Calculated properties

When a silicon-on-tin substitution (SiSn) in SnGe$_6$ [P$\bar{1}$, no. 2] (1 in 4) is calculated with GGA-PBEsol, the lattice constant a is 4.078 Å, the lattice constant b is 9.097 Å, the lattice constant c is 9.976 Å, the mean distance from the doped site to its 4 nearest neighbours is 2.459 Å and the change in volume per atom is -2.104 %.
We ran r²SCAN on Ga$_4$NP$_3$ [R3m, no. 160] and found that its lattice constant a is 3.708 Å and its lattice constant c is 36.27 Å.
We ran r²SCAN on an indium-on-cadmium substitution (InCd) (site 2 of 3) in Cd$_3$Zn$_4$Te$_7$ [R3m, no. 160] (1 in 9) and found that its lattice constant a is 4.447 Å, its lattice constant c is 77.53 Å, its mean distance from the doped site to its 4 nearest neighbours is 2.904 Å and its change in volume per atom is 0.847 %.
We ran r²SCAN on ZrPt$_6$Ag [P4/mmm, no. 123] and found that its lattice constant a is 4.007 Å, its lattice constant c is 7.963 Å, its density is 17.79 g/cm³, its mean distance to the nearest neighbour is 2.818 Å and its mean distance from Ag to its 12 nearest neighbours is 2.835 Å.
We ran r²SCAN on In substituting for Pd (4-fold site) in La2Pd3IrSn4 [C222] (1 in 9) and found that its lattice constant a is 6.440 Å, its lattice constant b is 6.480 Å, its lattice constant c is 10.92 Å, its mean distance from the doped site to its 4 nearest neighbours is 2.818 Å and its change in volume per atom is 1.123 %.
We ran GGA-PBEsol on a cadmium-on-iron substitution (CdFe) in FeIr$_3$ [Pm$\bar{3}$m, no. 221] (1 in 8) (remark: doubtful) and found that its lattice constant a is 3.782 Å, its mean distance from the doped site to its 12 nearest neighbours is 2.756 Å and its change in volume per atom is 3.124 %.
When Fe6CoGe [R-3m] is calculated with r²SCAN, the lattice constant a is 4.052 Å and the lattice constant c is 19.95 Å.
We ran r²SCAN on AgAuPdSn [F$\bar{4}$3m, no. 216] and found that its lattice constant a is 6.572 Å, its density is 12.40 g/cm³, its mean distance to the nearest neighbour is 2.846 Å and its shortest distance between two atoms is 2.846 Å.
When a calcium-on-titanium substitution (CaTi) in C54-titanium disilicide (1 in 12) is calculated with r²SCAN, the lattice constant a is 4.818 Å, the lattice constant b is 8.304 Å, the lattice constant c is 8.634 Å, the mean distance from the doped site to its 10 nearest neighbours is 2.811 Å and the change in volume per atom is 3.126 %.
We ran r²SCAN on Zr$_2$Pd$_4$ZnAl [P$\bar{3}$m1, no. 164] and found that its lattice constant a is 4.283 Å and its lattice constant c is 8.565 Å.
When SrAg$_2$AlSe$_4$ [I222, no. 23] is calculated with GGA-PBEsol, the lattice constant a is 6.973 Å, the lattice constant b is 7.022 Å, the lattice constant c is 7.776 Å, the density is 5.637 g/cm³, the mean distance to the nearest neighbour is 2.538 Å and the mean distance from Ag to its 5 nearest neighbours is 2.698 Å.
When a silver-on-molybdenum substitution ($\mathrm{Ag_{Mo}}$) in TiV$_2$Mo [F$\bar{4}$3m, no. 216] (12.5% Ag) is calculated with r²SCAN, the lattice constant a is 6.163 Å, the mean distance from the doped site to its 8 nearest neighbours is 2.749 Å and the change in volume per atom is 0.512 %.
When Sb substituting for S (site 7 of 7) in Nb2W2S7Se [P3m1] (4.76% Sb) is calculated with r2SCAN+D3(BJ), the lattice constant a is 3.249 Å, the lattice constant c is 25.26 Å, the mean distance from the doped site to its 3 nearest neighbours is 2.923 Å and the change in volume per atom is 1.532 %.
When I substituting for Se (6-fold site) in a sheet of Bi2Se2Te (1 in 14) is calculated with r²SCAN, the lattice constant a is 4.284 Å, the height between the outermost atoms is 7.138 Å, the mean distance from the doped site to its 6 nearest neighbours is 3.336 Å and the change in area per atom is 2.194 %.
When Ni substituting for Pd in La2FePdO6 [R-3] (1 in 4) is calculated with r²SCAN (remark: not the ground state), the lattice constant a is 5.646 Å, the lattice constant c is 13.36 Å, the mean distance from the doped site to its 6 nearest neighbours is 2.052 Å and the change in volume per atom is -1.162 %.
We ran r²SCAN on Hf$_3$ZrP$_4$ [P3m1, no. 156] and found that its lattice constant a is 3.671 Å and its lattice constant c is 12.40 Å.